Relaxed structures from a DFT study of N on O's site next to N on O's site in SiO2 (P3221)

They can include metastable forms and reference structures, such as a clean host or a free molecule. Learned potentials proposed many of the starting structures, and made any amorphous part.

A periodic cell (N2O94Si48, charge +1, net moment 1 μB), relaxed in HSE06:
144
Lattice="-12.4556 4.3147 0 -2.4911 -12.9442 0 7.4733 4.3147 10.9336" pbc="T T T"
Si -8.693 -6.408 0.038
Si -13.699 -6.325 0.015
Si -6.161 -10.679 0.05
Si -8.906 2.116 0.193
O -2.333 -6.27 0.498
O -4.889 -1.631 0.636
O -12.274 -6.027 0.712
O -7.313 -6.094 0.809
O -2.46 -2.592 0.756
O -9.752 -1.674 0.817
O -7.46 2.433 0.823
O -4.8 -10.417 0.861
O -7.314 -2.555 1.024
O -12.255 -2.352 1.047
O 0.043 -2.072 1.049
O -4.881 1.909 1.04
O -9.821 -6.87 1.094
O -4.812 -6.903 1.075
O -2.268 -11.127 1.155
O -9.901 1.552 1.344
Si -3.762 -2.218 1.621
Si -1.275 -6.568 1.658
Si -11.231 -6.579 1.819
Si -6.194 -6.616 1.846
Si -6.261 2.069 1.841
Si -3.664 -10.872 1.902
Si -8.664 -2.252 1.853
Si -11.281 1.853 2.129
O -4.294 -3.58 2.296
O -6.679 -7.985 2.533
O -11.801 -7.933 2.485
O -1.59 -7.927 2.469
O -9.224 -3.6 2.544
O -6.589 0.668 2.559
O -1.585 0.694 2.615
O -1.378 -5.311 2.689
O -3.45 -1.137 2.774
O -3.48 -9.703 3.004
O -11.025 -5.466 2.975
O -5.945 -5.503 2.991
O 0.738 -3.782 3.042
O -8.4 -1.178 3.02
O -6.122 3.231 2.951
O 1.382 -1.201 3.109
Si -5.016 -4.307 3.526
Si -2.45 -8.647 3.63
Si -2.638 -0.019 3.596
Si -7.629 -8.649 3.653
Si -0.583 -4.418 3.74
Si -10.1 -4.348 3.667
Si -7.467 -0.052 3.695
Si -10.093 4.263 3.683
O -3.644 1.079 4.21
O -8.524 -7.514 4.363
O -3.299 -7.505 4.407
O -11.105 -3.278 4.403
O -5.918 -3.287 4.366
O -1.418 -3.229 4.39
O -8.424 1.009 4.435
O -3.838 -4.899 4.488
O 1.48 1.012 4.511
O -1.472 -9.348 4.7
O -9.018 3.578 4.669
O -9.123 -4.994 4.776
O -6.461 -0.737 4.76
O -1.834 -0.692 4.822
O -4.203 3.583 4.758
N -0.434 -5.628 5.156
Si -3.377 -6.187 5.299
Si -3.713 2.184 5.387
Si -8.565 -6.346 5.472
Si -6.226 -2.162 5.474
Si -1.365 -2.054 5.517
Si -8.623 2.236 5.463
Si 1.394 2.256 5.53
Si 1.028 -6.68 5.672
N -1.579 -5.972 5.848
O -7.061 -6.117 6.046
O 0.125 -1.897 6.095
O -2.26 2.387 6.056
O 2.379 -6.006 6.222
O -7.576 -2.583 6.242
O -7.256 2.531 6.249
O 2.816 2.521 6.248
O -4.409 -6.443 6.522
O 2.655 -2.496 6.485
O -4.989 -2.059 6.494
O -4.758 1.691 6.508
O 0.261 1.943 6.637
O -2.373 -2.497 6.685
O -7.098 6.177 6.65
O 0.299 -7.361 6.944
Si -5.934 -6.423 7.169
Si -8.822 -2.193 7.171
Si 1.248 -2.226 7.211
Si -1.229 2.043 7.247
Si -6.098 2.126 7.29
Si 3.912 2.058 7.349
Si -1.085 -6.694 7.441
Si -3.75 -2.281 7.493
O -3.808 5.131 7.909
O -2.103 -7.789 7.951
O 3.228 -7.824 8
O 0.798 -3.568 7.985
O -1.638 0.665 7.978
O 3.405 0.677 8.009
O -8.435 -0.999 8.16
O 1.379 -0.998 8.244
O -6.571 0.871 8.172
O -5.789 3.403 8.217
O -5.975 -5.25 8.267
O -3.947 -3.611 8.386
O -3.628 -0.994 8.446
O -1.285 3.221 8.358
O -0.935 -5.48 8.459
O 4.05 3.166 8.516
Si 2.346 0.022 9.038
Si -4.835 4.451 8.973
Si -0.03 -4.311 9.144
Si -7.622 0.049 9.064
Si -2.58 0.022 9.126
Si -0.393 4.317 9.115
Si 2.462 -8.619 9.181
Si -5.119 -4.309 9.252
O 3.728 -3.278 9.697
O 1.428 1.148 9.731
O -5.765 5.562 9.678
O -6.09 -3.17 9.838
O -1.002 -3.292 9.909
O -3.429 1.16 9.875
O -1.309 5.334 9.948
O 1.494 -7.593 9.958
O 0.664 3.623 10.106
O -4.006 3.705 10.134
O 0.985 -5.012 10.169
O -1.659 -0.758 10.193
O 3.167 -0.757 10.182
O -6.795 -0.684 10.238
O 6.01 3.684 10.239
O -4.502 -5.158 10.473
Si 3.659 -2.138 10.83
Si 1.205 2.292 10.843
Si 6.321 2.231 10.897
Si -3.627 2.36 10.923

A periodic cell (N2O94Si48, charge +1, net moment 1 μB), relaxed in DD-r2SCAN (41.7% exact exchange):
144
Lattice="-12.2604 4.2471 0 -2.4521 -12.7414 0 7.3562 4.2471 10.7833" pbc="T T T"
Si -8.522 -6.277 0.044
Si -13.448 -6.204 0.018
Si -10.902 -1.908 0.008
Si -6.033 -10.486 0.051
Si -8.727 2.118 0.195
O -2.221 -6.164 0.447
O -4.736 -1.609 0.595
O -12.01 -5.942 0.67
O -7.258 2.406 0.749
O -4.64 -10.243 0.784
O -7.116 -6.014 0.757
O -2.344 -2.569 0.839
O -9.519 -1.669 0.761
O 0.138 -2.044 0.981
O -9.592 -6.768 1.13
O -4.649 -6.784 1.136
O -7.116 -2.517 1.092
O -11.996 -2.315 1.108
O -4.715 1.862 1.097
O -2.159 -10.962 1.178
O -9.655 1.543 1.378
Si -1.229 -6.481 1.644
Si -3.679 -2.212 1.627
Si -11.018 -6.504 1.801
Si -6.061 -6.535 1.84
Si -8.497 -2.242 1.847
Si -6.128 2.014 1.815
Si -3.573 -10.724 1.868
Si -11.057 1.809 2.107
O -4.247 -3.569 2.247
O -11.603 -7.853 2.43
O -1.578 -7.838 2.414
O -6.575 -7.901 2.482
O -9.084 -3.586 2.491
O -6.517 0.616 2.477
O -1.586 0.641 2.523
O -1.387 -5.252 2.682
O -3.427 -1.164 2.81
O -3.432 -9.594 3
O -10.866 -5.42 2.975
O -5.878 -5.447 3.005
O 0.737 -3.754 2.981
O -8.304 -1.188 3.033
O -6.037 3.139 2.95
O 1.352 -1.2 3.105
Si -4.976 -4.227 3.496
Si -7.525 -8.516 3.616
Si -2.443 -8.498 3.59
Si -9.959 -4.285 3.628
Si -7.388 -0.031 3.645
Si -2.606 -0.018 3.556
Si -9.955 4.218 3.642
Si -0.579 -4.346 3.691
O -3.582 1.102 4.14
O -8.404 -7.358 4.276
O -3.289 -7.325 4.29
O -10.956 -3.201 4.317
O -5.881 -3.166 4.256
O -1.384 -3.139 4.315
O -8.328 1.068 4.321
O 1.422 1.074 4.389
O -3.826 -4.757 4.506
O -1.491 -9.129 4.71
O -6.396 -0.65 4.742
O -8.918 3.595 4.687
O -4.158 3.56 4.748
O -9.001 -4.88 4.762
O -1.787 -0.635 4.787
N -0.425 -5.517 5.11
Si -3.338 -6.064 5.244
Si -3.629 2.171 5.333
Si -8.427 -6.232 5.412
Si -6.103 -2.076 5.402
Si -1.292 -1.991 5.448
Si -8.466 2.242 5.401
Si 1.374 2.256 5.464
Si 1.023 -6.562 5.596
N -1.559 -5.875 5.784
O -6.929 -6.017 5.962
O 0.206 -1.855 5.976
O -2.172 2.371 5.962
O 2.381 -5.923 6.124
O -7.063 2.501 6.109
O 2.807 2.485 6.138
O -7.379 -2.51 6.252
O -4.806 -1.998 6.321
O -4.325 -6.37 6.474
O 2.693 -2.456 6.474
O -4.616 1.648 6.476
O -2.24 -2.443 6.646
O 0.297 1.894 6.595
O -6.961 6.057 6.593
O 0.314 -7.242 6.862
Si -5.843 -6.366 7.092
Si -8.679 -2.197 7.106
Si 1.26 -2.224 7.131
Si -5.987 2.041 7.196
Si -1.194 1.985 7.168
Si 3.852 1.991 7.257
Si -1.074 -6.62 7.356
Si -3.647 -2.27 7.384
O 3.157 -7.797 7.836
O -2.067 -7.735 7.829
O 0.767 -3.581 7.824
O -1.639 0.606 7.846
O -3.786 4.977 7.771
O 3.309 0.615 7.867
O -6.532 0.761 7.972
O 3.872 -5.319 8.185
O -5.908 -5.248 8.229
O -3.906 -3.623 8.196
O 1.329 -1.052 8.213
O -5.725 3.255 8.197
O -1.277 3.115 8.308
O -0.954 -5.436 8.395
O -3.577 -1.045 8.401
O 3.952 3.057 8.45
Si 2.28 0.013 8.938
Si -4.79 4.355 8.871
Si -0.062 -4.242 9.017
Si -7.542 0.03 8.964
Si -2.563 0.02 9.022
Si -0.407 4.241 9.016
Si 2.396 -8.505 9.057
Si -5.05 -4.249 9.128
O -5.712 5.489 9.517
O 3.656 -3.179 9.555
O 1.378 1.163 9.582
O -1.011 -3.172 9.711
O -5.99 -3.074 9.658
O -3.418 1.179 9.704
O 1.458 -7.425 9.769
O -1.313 5.301 9.78
O 0.631 3.604 10.045
O 0.927 -4.881 10.087
O -1.642 -0.677 10.129
O 3.111 -0.695 10.105
O 5.887 3.644 10.139
O -3.957 3.695 10.065
O -6.688 -0.626 10.15
O -4.42 -5.019 10.378
Si 3.636 -2.072 10.705
Si 1.214 2.275 10.721
Si 6.249 2.202 10.758

A periodic cell (N2O94Si48, charge +1, net moment 1 μB), relaxed in r2SCAN:
144
Lattice="-12.2978 4.2601 0 -2.4596 -12.7802 0 7.3787 4.2601 10.8319" pbc="T T T"
Si -6.044 -10.512 0.046
Si -8.538 -6.282 0.044
Si -13.477 -6.217 0.016
Si -10.934 -1.914 0.01
Si -8.727 2.149 0.185
O -2.186 -6.172 0.416
O -4.709 -1.608 0.58
O -4.618 -10.264 0.745
O -12.014 -5.959 0.651
O -7.099 -6.028 0.727
O -9.515 -1.677 0.727
O -7.231 2.437 0.712
O -2.307 -2.588 0.905
O -12.105 2.227 0.937
O -7.099 -2.53 1.129
O -4.687 1.842 1.136
O -2.133 -11.012 1.203
O -9.584 -6.797 1.164
O -4.62 -6.804 1.169
O -12 -2.337 1.154
O -9.633 1.554 1.398
Si -1.224 -6.507 1.653
Si -3.681 -2.228 1.655
Si -6.064 -6.564 1.847
Si -11.039 -6.535 1.811
Si -6.132 2.01 1.82
Si -3.577 -10.769 1.867
Si -8.516 -2.261 1.852
Si -11.067 1.814 2.102
O -4.266 -3.607 2.248
O -11.627 -7.906 2.427
O -1.592 -7.883 2.411
O -6.589 -7.952 2.471
O -9.111 -3.629 2.473
O -6.558 0.593 2.456
O -1.604 0.614 2.5
O -1.42 -5.268 2.697
O -3.474 -1.181 2.87
O -3.469 -9.641 3.026
O -10.922 -5.452 3.01
O -5.921 -5.478 3.041
O 0.756 -3.785 2.964
O -6.068 3.13 2.984
O -8.369 -1.206 3.065
O 1.34 -1.21 3.132
Si -5.015 -4.236 3.52
Si -7.553 -8.539 3.63
Si -2.475 -8.52 3.607
Si -9.997 -4.297 3.641
Si -2.625 -0.012 3.578
Si -0.58 -4.349 3.695
Si -7.443 -0.022 3.653
Si -9.998 4.237 3.661
O -3.603 1.135 4.147
O -5.943 -3.149 4.248
O -8.45 -7.359 4.264
O -3.342 -7.325 4.281
O -11.005 -3.188 4.308
O -1.388 -3.116 4.303
O -8.397 1.1 4.307
O 1.392 1.105 4.372
O -3.865 -4.736 4.569
O -8.964 3.643 4.749
O -1.52 -9.122 4.76
O -9.033 -4.866 4.805
O -6.441 -0.611 4.779
O -1.783 -0.6 4.831
O -4.174 3.606 4.799
N -0.419 -5.512 5.129
Si -3.362 -6.074 5.277
Si -8.454 -6.245 5.433
Si -6.113 -2.053 5.421
Si -3.63 2.199 5.367
Si -8.492 2.261 5.428
Si -1.274 -1.979 5.469
Si 1.372 2.274 5.485
Si 1.039 -6.566 5.615
N -1.574 -5.89 5.816
O -6.938 -6.028 5.976
O 0.247 -1.845 5.981
O -2.151 2.407 5.981
O 2.424 -5.931 6.13
O -7.056 2.512 6.103
O 2.832 2.502 6.137
O -7.351 -2.512 6.338
O -4.762 -1.964 6.286
O -4.333 -6.415 6.532
O 2.734 -2.48 6.542
O -4.599 1.644 6.533
O -6.969 6.054 6.633
O -2.199 -2.461 6.694
O 0.32 1.88 6.651
O 0.338 -7.26 6.898
Si -5.873 -6.409 7.135
Si -8.697 -2.219 7.153
Si 1.272 -2.247 7.172
Si -6.006 2.02 7.226
Si -1.192 1.982 7.209
Si 3.859 1.981 7.282
Si -1.077 -6.652 7.388
Si -3.642 -2.286 7.397
O 3.165 -7.867 7.842
O -2.061 -7.805 7.839
O 0.756 -3.631 7.832
O -3.827 4.948 7.789
O -1.656 0.581 7.864
O 3.303 0.584 7.872
O -6.57 0.705 7.962
O -3.939 -3.67 8.171
O 3.835 -5.37 8.284
O -5.962 -5.302 8.304
O 1.309 -1.086 8.291
O -5.785 3.223 8.276
O -1.291 3.1 8.383
O -0.995 -5.473 8.461
O -3.602 -1.08 8.462
O 3.934 3.042 8.503
Si -4.838 4.352 8.92
Si -7.582 0.022 9.011
Si 2.275 0.011 8.984
Si 2.385 -8.54 9.091
Si -0.086 -4.257 9.057
Si -2.587 0.016 9.065
Si -0.404 4.252 9.064
Si -5.077 -4.263 9.157
O -5.776 5.506 9.543
O 3.654 -3.164 9.58
O 1.361 1.183 9.609
O -1.046 -3.156 9.723
O -6.023 -3.065 9.671
O -3.471 1.189 9.724
O 1.435 -7.43 9.778
O -1.325 5.345 9.795
O 0.643 3.648 10.126
O -3.988 3.727 10.142
O 0.908 -4.869 10.161
O 3.128 -0.66 10.177
O -6.706 -0.6 10.221
O -1.65 -0.641 10.206
O 5.889 3.672 10.203
O -4.415 -4.992 10.436
Si 3.665 -2.06 10.755
Si 6.274 2.214 10.81
Si 1.234 2.292 10.777
